Compound, Space group, Case, Functional, Remark, Result
amorphous phase of In-Ga-Zn-O with 3:1:2 cation stoichiometry, -, "Ga atom (bonded to 4 O at 1.81 to 1.91 Å), melt-quench model no. 7, without defects", HSE06 on r2SCAN geometries, such values missed their lab check; a learned potential made the glass, NQCC C_Q for Ga-71 25.3 MHz
charge-compensated Pb-doped tetragonal ZrO2 (P42/nmc) with Pb on 9.38% of cation sites and vacancies on 4.69% of O sites, -, "no applied stress, one SQS realization with cell contents Zr29Pb3O61", PBEsol, "the same calculation in r2SCAN+rVV10 missed its lab check; the tetragonal cell is distorted, and is tetragonal only on average", energy relative to the polar orthorhombic Pca2_1 phase -29.2 meV per formula unit
Si–H bond oxidation in SiH2F-H by aqueous HO2⁻, -, "reactants plus 3 explicit H2O, etchant conc. 1 M, multistep oxidative route", ωB97M-V/SMD//B3LYP-D4, "this method missed its lab check; probably too high, as this functional overestimates saddles with a long O-O bond", "electronic energy of the second transition state relative to the separated reactants (H-O forms, Si-H breaks, O-O breaks and H transfer) -10.6 kJ/mol"
the gas-phase ion-pair formation e⁻ + SiH2(CO) → SiH(CO)⁺ + H⁻ + e⁻, -, -, ωB97M-V//ωB97X-D3(BJ), not checked against measurements, 0 K thermochemical limit for the reaction 10.16 eV
cubic Ga7Pt3, "Im-3m, no. 229", geometry optimized at the r²SCAN level, HSE06, -, ρ₀λ product (constant mean free path approximation) 17.7 ×10⁻¹⁶ Ω m²
near-interface Si dangling bond with two C and one N back-bonds at nitrided SiO2 on 4H-SiC(11-20), -, "0.6 Å into the 4H-SiC from interface 2, total charge +1, reaction: Si-H + H on an anion → bare Si + H2", HISS, one path at one site in one model; the same calculation in HSE06 missed its lab check, "energy of the transition state relative to the neutral dangling bond alone, H2 in the gas and a hole at the valence edge of 4H-SiC -1.42 eV; energy of the final state relative to the neutral dangling bond alone, H2 in the gas and a hole at the valence edge of 4H-SiC -1.88 eV"
reaction RhCp(CO)2* + H* → Rh(CO)2* + CpH* on Al/Rh-terminated RhAl(110), -, -, RPBE//rev-vdW-DF2, this method puts whole depositions too far uphill, "reaction energy relative to isolated adsorbed species, without coadsorbate interactions -0.27 eV"
an isolated pair of neutral Ar and Ge atoms, -, lowest electronic state found, scalar-relativistic r2SCAN, -, energy of the second-lowest electron configuration found relative to the lowest at r = 2.8 Å 0.60 eV
gas-phase reaction AsFCl2 → AsCl2 + F, -, -, a collision-limit estimate on ωB97M-V//PBE0-D3(BJ), not checked against measurements, log₁₀ of the upper-bound high-pressure-limit rate coefficient in s⁻¹ at 200 °C -31.4; log₁₀ of the upper-bound high-pressure-limit rate coefficient in s⁻¹ at 300 °C -22.9; log₁₀ of the upper-bound high-pressure-limit rate coefficient in s⁻¹ at 400 °C -17.0
gas-phase reaction RhCl(PF3)2 → Rh(PF3)2 + Cl, -, -, RPBE//PBE0-D3(BJ), not checked against measurements, ΔrH(298 K) 331.2 kJ/mol
third transition state in the aqueous cleavage of the Zr-O bond of Zr(OH)3-OZr(OH)3 (a cluster model of ZrO2) by two HF, -, "3 further explicit waters, etchant at 1 mol/L, its parts already together, a path on which the metal first binds the new group; at this point: 2 H transfers", ωB97M-V/SMD//B3LYP-D4, -, WBI of the Zr–O bond to the leaving group 0.31; charge of the central Zr in Knizia's intrinsic atomic orbital scheme 1.80 e; partial charge on the leaving oxygen from intrinsic atomic orbital analysis -0.77 e
gaseous RuH2(CO)4, -, name: tetracarbonyldihydridoruthenium, ωB97M-V//ωB97X-D3(BJ), -, weight of Ru-centered 4d orbitals in the vertical-ionization hole orbital 77 %; weight of O-centered 2p orbitals in the vertical-ionization hole orbital 11 %; weight of C-centered 2p orbitals in the vertical-ionization hole orbital 7 %; r_rms of the orbital vacated on vertical ionisation 1.5 Å
ionizing collision of an electron with a free MoCl3Br molecule producing MoCl2Br + Cl⁺ + 2e, -, -, CCSD(T)//ωB97X-D3(BJ), not checked against measurements; some of this molecule's thresholds have a large triples correction, 0 K thermochemical limit for the reaction 16.26 eV
polar o-ZrO2 with 12.5% of the cations replaced by La and 3.12% of the O sites left vacant as compensation, -, "no applied stress, one SQS realization with cell contents Zr28La4O62", PBEsol, not checked against measurements; the polar phase is strongly distorted, a-axis lattice parameter 5.257 Å; unit-cell dimension along the b axis 5.127 Å; lattice parameter c 5.180 Å
N(CH3)2 adsorbed on silicon-terminated C54-TiSi2(111) after deposition of 8.8 at./nm² of silicon, -, slab area 1.36 × 10⁻¹⁴ cm² per cell, rev-vdW-DF2, -, shortest adsorbate-to-substrate N–Si bond distance 1.72 Å; longest intra-adsorbate C-H bond length 1.11 Å; r(C–N) within the adsorbate 1.46 Å
gas-phase dissociation InBr3(NHMe2)⁻ → InBr2(NHMe2) + Br⁻, -, -, ωB97M-V//ωB97X-D3(BJ), not checked against measurements, dissociation energy at 0 K 1.76 eV